Relaxed structures from a DFT study of the aqueous cleavage of the Zn-O bond of Zn(OH)(H2O)2-OZn(OH)(H2O)2 (a cluster model of an oxide of In, Ga, Zn or Sn, such as IGZO or ITO) by NH2OH (by its O); 3 further explicit waters

They can include metastable forms and fragments. Learned potentials proposed many of the starting structures.

An intermediate (19 H, 1 N, 11 O and 2 Zn atoms, singlet), relaxed in B3LYP-D4 in a continuum of water:
33
pbc="F F F"
O 2.137 -0.522 -1.291
Zn 2.101 -0.525 0.707
O 3.48 -1.633 1.503
O 1.893 1.324 1.413
O 0.198 -1.242 0.849
Zn -1.21 0.052 0.023
O -0.681 1.502 1.533
O 0.028 1.008 -1.415
O 0.641 -2.406 -2.316
O -1.88 -1.578 2.389
N -2.616 -0.804 1.449
O 1.375 3.197 -0.372
O -1.709 -1.422 -1.493
O -2.815 1.373 -0.688
H 2.973 -0.266 -1.702
H 3.574 -1.425 2.444
H -0.862 -1.827 -1.838
H 0.336 1.488 1.585
H 2.429 1.506 2.197
H -0.915 2.405 1.27
H 0.374 1.878 -1.103
H 0.867 0.445 -1.487
H -3.328 -1.419 1.045
H 0.859 -3.246 -1.886
H -0.96 -1.568 1.986
H -3.115 -0.088 1.986
H 0.186 -2.057 0.326
H 1.695 2.544 0.321
H 2.146 3.382 -0.929
H 1.291 -1.73 -1.937
H -2.139 -1.022 -2.265
H -3.702 0.98 -0.718
H -2.651 1.697 -1.588

An intermediate (19 H, 1 N, 11 O and 2 Zn atoms, singlet), relaxed in B3LYP-D4 in a continuum of water:
33
pbc="F F F"
O -1.338 2.403 -2.184
Zn -0.215 1.465 -0.924
O 1.74 2.157 -1.024
O -0.641 1.484 1.004
O -0.115 -0.485 -1.294
Zn -0.231 -1.801 0.15
O 0.916 -3.323 0.242
O -3.127 0.437 0.782
O -2.246 -1.978 0.4
O 0.167 -0.685 1.877
N 1.554 -0.648 2.246
O -3.725 1.396 -1.719
O 3.126 0.291 0.222
O 3.093 -2.288 -1.032
H -1.324 3.357 -2.016
H 2.075 2.264 -1.929
H 2.34 1.487 -0.577
H -0.111 0.299 1.587
H -0.443 2.308 1.471
H 0.542 -4.077 -0.236
H -2.265 0.901 0.955
H -2.651 -1.058 0.564
H -2.512 -2.534 1.149
H 2.313 -2.707 -0.581
H -2.838 1.837 -1.924
H 1.581 -0.23 3.182
H 1.809 -1.632 2.381
H -3.416 0.784 -0.1
H -4.377 2.112 -1.729
H 3.989 0.551 0.579
H 2.573 0.004 1.017
H 0.607 -0.699 -1.901
H 3.148 -1.393 -0.638

An intermediate (19 H, 1 N, 11 O and 2 Zn atoms, singlet), relaxed in B3LYP-D4 in a continuum of water:
33
pbc="F F F"
O -1.321 2.537 -2.1
Zn -0.207 1.565 -0.856
O 1.771 2.157 -0.964
O -0.639 1.575 1.073
O -0.194 -0.387 -1.233
Zn -0.208 -1.697 0.223
O 1.009 -3.171 0.212
O -3.11 0.487 0.834
O -2.209 -1.938 0.529
O 0.18 -0.588 1.947
N 1.567 -0.534 2.326
O -3.686 1.455 -1.674
O 3.139 0.254 0.172
O 2.978 -2.128 -1.22
H -1.322 3.484 -1.901
H 2.093 2.301 -1.868
H 2.349 1.424 -0.566
H -0.105 0.395 1.656
H -0.45 2.398 1.544
H 0.614 -3.954 -0.197
H -2.256 0.961 1.016
H -2.626 -1.019 0.661
H -2.437 -2.458 1.315
H 2.26 -2.599 -0.695
H -2.812 1.928 -1.864
H 1.582 -0.076 3.244
H 1.815 -1.511 2.51
H -3.389 0.827 -0.053
H -4.361 2.149 -1.684
H 2.605 0.028 0.985
H 3.774 -2.669 -1.111
H 0.467 -0.619 -1.901
H 3.127 -0.579 -0.362

The products' complex (19 H, 1 N, 11 O and 2 Zn atoms, singlet), relaxed in B3LYP-D4 in a continuum of water:
33
pbc="F F F"
O 1.498 2.762 2.664
Zn 0.76 -0.671 1.252
O 0.985 -2.603 1.139
O 1.788 0.194 -0.2
O -1.093 -0.008 1.243
Zn -1.369 0.531 -2.207
O -1.206 1.779 -0.594
O -1.704 1.55 -3.787
O 0.357 -0.564 -2.201
O -2.785 -0.743 -1.618
N -2.478 -1.557 -0.52
O -0.138 -3.042 -1.168
O 1.307 2.724 -0.057
O 1.506 0.123 3.034
H 1.42 2.857 1.68
H -1.643 0.99 -4.574
H 0.498 -3.053 1.843
H 2.705 -0.113 -0.231
H -1.436 0.186 2.126
H -0.344 2.259 -0.535
H 0.695 3.168 3.025
H -3.336 -2.007 -0.178
H 0.984 -0.242 -1.461
H 0.188 -1.511 -1.965
H 1.611 1.759 -0.157
H -1.795 -2.298 -0.787
H -2.038 -0.995 0.269
H 0.117 -3.897 -1.543
H 0.324 -2.962 -0.263
H 1.877 3.258 -0.631
H -1.196 1.153 0.213
H 2.414 -0.15 3.237
H 1.528 1.123 2.952

The reactants' complex (19 H, 1 N, 11 O and 2 Zn atoms, singlet), relaxed in B3LYP-D4 in a continuum of water:
33
pbc="F F F"
O -0.261 -1.288 -1.473
Zn 0.435 0.472 -0.709
O -1.299 0.47 0.648
O 0.994 2.384 0.216
O 1.827 -0.406 0.51
Zn 1.087 -1.62 1.897
O 2.191 -2.742 3.002
O 0.844 1.985 2.874
O -0.196 -0.434 2.818
O -2.802 -1.112 -1.882
N -2.999 0.183 -2.446
O 2.043 0.748 -2.245
O -0.073 -2.774 0.586
O -0.735 1.623 -2.121
H 0.257 -1.586 -2.234
H -1.956 -0.156 0.306
H -1 0.097 1.54
H 0.951 2.281 1.208
H 0.387 3.111 0.007
H 2.813 -3.243 2.456
H 1.726 1.936 3.273
H 0.468 1.053 2.944
H -3.338 0.043 -3.404
H -0.669 -0.814 3.571
H -1.795 -1.194 -1.759
H -3.781 0.599 -1.93
H 2.384 0.269 0.92
H 2.925 0.764 -1.84
H 1.971 1.588 -2.725
H 0.335 -3.626 0.371
H -0.139 -2.245 -0.302
H -1.609 1.131 -2.28
H -0.987 2.501 -1.796

A reactant or product on its own (7 H, 1 N, 4 O and 1 Zn atoms, singlet), relaxed in B3LYP-D4 in a continuum of water:
13
pbc="F F F"
N -0.96 1.301 1.294
O 0.331 1.43 0.682
Zn 0.797 -0.236 -0.216
O 2.359 -1.3 -0.315
O 0.383 0.095 -2.256
O -1.022 -1.112 0.386
H -0.851 1.538 2.286
H -1.56 2.032 0.897
H 2.732 -1.442 0.566
H -1.265 -0.246 0.897
H 0.484 -0.686 -2.826
H -0.924 -1.813 1.05
H -0.504 0.441 -2.446

A reactant or product on its own (7 H, 1 N, 4 O and 1 Zn atoms, singlet), relaxed in B3LYP-D4 in a continuum of water:
13
pbc="F F F"
N -1.162 -0.194 1.575
O -1.158 -0.558 0.195
Zn 0.606 0.172 -0.934
O 0.1 1.92 -1.452
O 1.411 0.348 1.01
O 1.321 -1.405 -1.696
H -1.626 -0.954 2.082
H -1.742 0.647 1.671
H 0.215 2.044 -2.405
H 2.061 -0.343 1.217
H 0.6 0.14 1.557
H -2.061 -0.508 -0.168
H 1.434 -1.308 -2.652
